DFT-HSE06 run on TiUCsTe5 (space group Pmma), ε_biax = +2.4% in the (001) plane, all other strains zero finished: DOS within ~0.4 eV of E_F = 0.270 states/eV per atom, spin polarisation near the Fermi level = 35.05 %, maximum local spin moment = 2.103 μ_B
DFT-PBEsol run on Y2LaCaTe4 (space group Cmmm) finished: DOS within ~0.4 eV of E_F = 0.547 states/eV per atom, relative energy E_rel (reference: P2/m ordering) = 19.25 meV atom⁻¹